First-principles data

With HSE06, we obtain for an O-vacancy–2H complex near the interface of an Al₂O₃ overlayer on GaN(0001) (interface 1 between GaN (Ga face, (0001)) and amorphous Al₂O₃, 4.8 Å into the Al₂O₃) (remark: one site in one model; a lower state of another sort isn't counted; a lower structure may be missing; includes a wider rearrangement of the stack; not checked against measurements) a binding energy (positive if bound) relative to 2 separate atoms of interstitial H 5.1 Å into the amorphous Al2O3 (Fermi level at mid-gap of GaN) of -0.89 eV.